PBE+U run on CoOsO4 (C2/m, No. 12) finished: maximum site-projected spin moment = 2.630 Bohr magnetons